compound; space group; case; theory; remark; result
ordered Mg0.75Cd0.25Te; #215; Co_i, chemically ordered alloy; r²SCAN+rVV10; -; "nearest-neighbor Co-Te distance (charge state +2) 2.67 angstrom; nearest-neighbor Co-Te distance (charge state +1) 2.70 angstrom; nearest-neighbor Co-Cd distance (charge state -1) 2.59 angstrom"
rhombohedral bismuth(III) telluride; #166; Co_i; DD-RSH-CAM; this charge state isn't settled; nearest-neighbor Co-Te distance (charge state +2) 2.62 angstrom